DFT results

Within optB88-vdW//r2SCAN+rVV10, tricarbonyl(trimethylenemethane)ruthenium adsorbed on a full inhibitor layer of phenylphosphonic acid (bound by PhPO3H2 + OH* → PC6H6O3* + H2O; 3.4 per nm²), less one molecule per cell, on amorphous SiO2 with 4.1×10¹⁴ OH/cm² (1.45 nm² of surface per supercell) (remark: not checked against measurements; one patch of a glass that a learned potential made; the slab has a lower form) is found to have a molecular adsorption energy (negative if bound) of -1.04 eV.

SiH3(NSi2H6) adsorbed on a full inhibitor layer of aniline (bound by aniline → C6H6N* + ½ H2; 4.5 per nm²) on bare TiN(100) (1.78 nm² cell) was studied in optB88-vdW//r2SCAN+rVV10 (remark: not checked against measurements; its electronic state is in doubt), where its molecular adsorption energy (negative if bound) equals -0.47 eV.

RuO4 adsorbed on a full inhibitor layer of thiophene (bound by thiophene → C4H3S* + ½ H2; 4.7 per nm²) on clean copper (111) surface (1.48 nm² of surface per supercell) was studied in r2SCAN+rVV10 (remark: not checked against measurements; it binds more strongly between the inhibitors; the adsorbed precursor is ionized, so this holds only at about one per cell), where its molecular adsorption energy (negative if bound) equals -1.01 eV.

Within optB88-vdW//r2SCAN+rVV10, tricarbonyl(trimethylenemethane)ruthenium adsorbed on a full inhibitor layer of (dimethylamino)trimethylsilane (bound by SiMe3(NMe2) → SiC3H9* + C2H6N*; 0.8 per nm²) on pristine amorphous HfO2 (1.19 nm² of surface per supercell) (remark: not checked against measurements; one patch of a glass that a learned potential made) is found to have a molecular adsorption energy (negative if bound) of -1.19 eV.

Within optB88-vdW//r2SCAN+rVV10, tetrakis(ethylmethylamido)hafnium adsorbed on Si(100)-(2×1):Cl with one Cl per dimer atom (1.18 nm² of surface per supercell) (remark: not checked against measurements; an electron probably moves on adsorption; crowded by its periodic images) is found to have a molecular adsorption energy (negative if bound) of -1.04 eV.

Bis(acetylacetonato)dicarbonylruthenium adsorbed on a full inhibitor layer of acetic acid (bound by AcOH → C2H3O2* + ½ H2; 7.6 per nm²) on clean ruthenium (0001) surface (1.57 nm² of surface per supercell) was studied in rev-vdW-DF2//r2SCAN+rVV10 (remark: not checked against measurements), where its molecular adsorption energy (negative if bound) equals -0.43 eV.

Tricarbonyl(trimethylenemethane)ruthenium adsorbed on tungsten (110) surface with an ordered (2×1) oxygen adlayer in three-fold hollows at half-monolayer coverage (1.13 nm² of surface per supercell) was studied in rev-vdW-DF2//r2SCAN+rVV10 (remark: not checked against measurements; a bond of the adsorbed molecule is much longer than in the gas; a lower, reacted state exists), where its molecular adsorption energy (negative if bound) equals -0.77 eV.

Within ωB97M-V//r2SCAN+rVV10, MoCl5 adsorbed on (0001) surface of β-Si3N4 bearing 6.0 Si-H bonds and 6.0 NH groups per square nanometer (1.50 nm² of surface per supercell) (remark: not checked against measurements; includes a rearrangement of the surface; the adsorbed molecule has a nearly broken bond) is found to have a molecular adsorption energy (negative if bound) of -1.95 eV.

MoO2Cl2 adsorbed on a full inhibitor layer of octylphosphonic acid (bound by OctPO3H2 → PC8H18O3* + ½ H2; 5.9 per nm²) on clean molybdenum (110) surface (1.54 nm² of surface per supercell) was studied in optB88-vdW//r2SCAN+rVV10 (remark: not checked against measurements), where its molecular adsorption energy (negative if bound) equals -0.65 eV.

Within optB88-vdW//r2SCAN+rVV10, MoO2Cl2 adsorbed on a full inhibitor layer of butylphosphonic acid (bound by BuPO3H2 + OH* → PC4H10O3* + H2O; 1.4 per nm²), less one molecule per cell, on amorphous WO3 with 4.1 × 10¹⁴ OH/cm² (model of W native oxide) (1.46 nm² of surface per supercell) (remark: not checked against measurements; one patch of a glass that a learned potential made) is found to have a molecular adsorption energy (negative if bound) of -0.87 eV.

Within optB88-vdW//r2SCAN+rVV10, MoCl5 adsorbed on a full inhibitor layer of phenylphosphonic acid (bound by PhPO3H2 + OH* → PC6H6O3* + H2O; 3.6 per nm²) on amorphous Al2O3 with 7.2×10¹⁴ OH/cm² (1.11 nm² of surface per supercell) (remark: not checked against measurements; includes a rearrangement of the surface; one patch of a glass that a learned potential made; the slab has a lower form) is found to have a molecular adsorption energy (negative if bound) of -1.04 eV.